Calculated properties

Formula & Functional & Remark & Activation energy including any defect formation (along [-111]) [eV] & Activation energy including any defect formation (along [2-57]) [eV] & Activation energy in the easiest direction minus the bulk's [eV] & Activation energy in the easiest direction minus the bulk's, plus the segregation energy [eV] \\
\hline
N diffusion along the Mo Σ13(431)[-111] symmetric tilt GB (bcc) & PBEsol & the same calculation in r2SCAN missed its lab check & 0.92 & 1.36 & 0.13 & -1.53 \\